Crystal & Space group & Case & Theory & Energy relative to the P3m1 order with 25% unlike pairs [meV/atom] \\
\hline
AlGaN$_2$ & P3m1 & P3m1 atomic arrangement with 50% mixed pairs & PET-MAD-S 1.6 (machine-learned potential) & -0.835 \\